Formula	Space group	Case	Theory	Result
Y3Zr2N4	P-3m1	spin polarization neglected	r2SCAN meta-GGA	formation energy -1.71 eV per atom
Ca2Pt2Sb	Immm	-	r2SCAN meta-GGA	volume 22.4 A^3/atom
RbRuS2	C2/c	(1 3 0) surface	r2SCAN meta-GGA	specific surface energy 0.23 J m-2
ordered Sr0.8Ca0.2O	C2/m	-	an optimally tuned hybrid with spin-orbit coupling	calculated bandgap 5.83 eV